Calculated properties

We ran r2SCAN+rVV10 on the reaction Cl* + H* → HCl(g) (recombinative desorption) at two bonded surface atoms (Ga-Cl and Sb-H) on GaSb (110) surface, otherwise clean (surface cell area 1.58 nm²) and found that its Bader partial charge of the reacting antimony atom at the transition state is -0.24 e, its Bader partial charge of the reacting gallium atom at the transition state is 0.56 e, its Bader partial charge of the reacting hydrogen atom at the transition state is 0.04 e and its Bader partial charge of the reacting chlorine atom at the transition state is -0.52 e.